[SevenNet-l3i5 (machine-learned potential)] RbBiIn2Cl6 (R3) (remark: without LO-TO splitting): highest phonon wavenumber at q = 0 (without LO–TO splitting) = 230 1/cm
[PBEsol] cubic Ba2TiSnSe6 (Fm-3m, no. 225): K0 = 54 GPa